Computed values

| formula | symmetry | system | theory | remark | result |
|---|---|---|---|---|---|
| BaGe2 | #62 | (101) slab, Ge termination above BaGe3 | DFT (r2SCAN) | - | E_surf 0.5 J m⁻² |
| TaGa2 | #63 | (001) slab, TaGa2 termination above TaGa2 | DFT (r2SCAN) | - | workfunction 4.4 eV |
| MoCr2C | #63 | (100) slab, MoCr2C termination above MoCr2C | DFT (r2SCAN) | - | outward relaxation of surface Mo atoms relative to the slab center -0.10 Å; outward relaxation of surface Cr atoms relative to the slab center -0.05 Å; outward relaxation of surface C atoms relative to the slab center -0.03 Å |
| BaIn2 | #74 | (011) slab, Ba termination above In | DFT (r2SCAN) | - | E_surf 0.5 J m⁻² |
| SbAs3Se6 | #11 | As self-interstitial | hybrid DFT (HSE06) | further charges may be stable | (+3/+2) charge transition level above the VBM 0.79 eV; (+3/+2) charge transition level below the CBM 0.15 eV; (+2/+1) charge transition level above the VBM 0.85 eV; (+2/+1) charge transition level below the CBM 0.09 eV; (+1/0) charge transition level above the VBM 0.94 eV; (+1/0) charge transition level below the CBM 0.00 eV |
| Ba2MgUO6 | #225 | (110) slab, a half-occupied layer of O termination above Ba2MgUO2 | DFT (r2SCAN) | - | energy of occupied surface states above the valence band maximum 0.79 eV; mean of the two principal surface stresses (tension positive) -0.1 N/m |
| La4NiSi3 | #25 | (010) slab, La2Si2 termination above La2NiSi | DFT (r2SCAN) | - | workfunction 3.3 eV |
| CuAlGeS4 | #82 | Al-on-Cu antisite defect | r2SCAN with HSE06 band edges | - | (0/-1) charge transition level above the VBM 2.33 eV; (0/-1) charge transition level below the CBM 0.64 eV; (-1/-2) charge transition level above the VBM 2.72 eV; (-1/-2) charge transition level below the CBM 0.25 eV |